First-principles data

Fe2Co5Ni5 [C2/m, #12] | DFT (r2SCAN) | surface energy of the most stable facet and termination 2.25 J/m2 | electron work function for the energetically most favorable surface orientation and termination 4.92 eV
Y2Pd5Cu5 [Pmmm, #47] | DFT (r2SCAN) | surface energy of the most stable facet and termination 1.48 J/m2
Y2MgIr2 [Immm] | DFT (r2SCAN) | surface energy of the most stable facet and termination 1.07 J/m2 | electron work function for the energetically most favorable surface orientation and termination 3.38 eV
Hf5ZrN5 [C2/m, #12] | DFT (r2SCAN) | surface energy of the most stable facet and termination 1.68 J/m2 | electron work function for the energetically most favorable surface orientation and termination 2.73 eV
Ba8Ta7O24 [P3m1] | DFT (r2SCAN) | surface energy of the most stable facet and termination 1.00 J/m2 | electron work function for the energetically most favorable surface orientation and termination 3.12 eV
Sc5CN4 [I4/m, #87] | DFT (r2SCAN) | surface energy of the most stable facet and termination 0.89 J/m2 | electron work function for the energetically most favorable surface orientation and termination 3.63 eV
Zr2Al3C4 [P63/mmc] | DFT (r2SCAN) | surface energy of the most stable facet and termination 1.52 J/m2 | electron work function for the energetically most favorable surface orientation and termination 4.27 eV
Mn4AlGeC2 [P-6m2, #187] | r²SCAN+rVV10 | surface energy of the most stable facet and termination 1.40 J/m2 | electron work function for the energetically most favorable surface orientation and termination 5.09 eV
MnCoAs [Pnma, #62] | DFT (r2SCAN) | surface energy of the most stable facet and termination 0.84 J/m2 | electron work function for the energetically most favorable surface orientation and termination 5.10 eV
Sc2ZrOs2Cd [P-3m1, #164] | DFT (r2SCAN) | surface energy of the most stable facet and termination 1.23 J/m2 | electron work function for the energetically most favorable surface orientation and termination 2.89 eV
RhIr4 [I4/m, #87] | r²SCAN+rVV10 | surface energy of the most stable facet and termination 2.85 J/m2
Sc6GaSi2 [P-62m] | DFT (r2SCAN) | surface energy of the most stable facet and termination 1.32 J/m2
ZrMoN2 [Pnma, #62] | DFT (r2SCAN) | surface energy of the most stable facet and termination 1.80 J/m2 | electron work function for the energetically most favorable surface orientation and termination 2.84 eV
ZrTiMo [P4/nmm] | DFT (r2SCAN) | surface energy of the most stable facet and termination 1.16 J/m2 | electron work function for the energetically most favorable surface orientation and termination 3.44 eV
Sc3SeS2 [Immm, #71] | DFT (r2SCAN) | surface energy of the most stable facet and termination 0.50 J/m2 | electron work function for the energetically most favorable surface orientation and termination 2.85 eV
ScRhSb [F-43m, #216] | DFT (r2SCAN) | surface energy of the most stable facet and termination 0.82 J/m2 | electron work function for the energetically most favorable surface orientation and termination 4.28 eV
BaPtIn6 [P4/mmm, #123] | DFT (r2SCAN) | surface energy of the most stable facet and termination 0.64 J/m2 | electron work function for the energetically most favorable surface orientation and termination 3.93 eV
La3AlC3 [Pmma, #51] | r²SCAN+rVV10 | surface energy of the most stable facet and termination 0.75 J/m2 | electron work function for the energetically most favorable surface orientation and termination 2.90 eV
CuNb2Te4 [Pm, #6] | r²SCAN+rVV10 | surface energy of the most stable facet and termination 0.66 J/m2
Sc3P2Se [P-3m1, #164] | DFT (r2SCAN) | surface energy of the most stable facet and termination 0.77 J/m2 | electron work function for the energetically most favorable surface orientation and termination 3.43 eV
UPtSn [P-62m] | DFT (r2SCAN) | surface energy of the most stable facet and termination 0.95 J/m2 | electron work function for the energetically most favorable surface orientation and termination 4.57 eV
Fe5GaAl4 [P4/mmm, #123] | DFT (r2SCAN) | surface energy of the most stable facet and termination 1.50 J/m2 | electron work function for the energetically most favorable surface orientation and termination 4.79 eV
Au2CdBi [P-6m2, #187] | DFT (r2SCAN) | surface energy of the most stable facet and termination 0.56 J/m2 | electron work function for the energetically most favorable surface orientation and termination 4.30 eV
AgNb2Te4 [C2/m, #12] | r²SCAN+rVV10 | surface energy of the most stable facet and termination 0.33 J/m2 | electron work function for the energetically most favorable surface orientation and termination 5.22 eV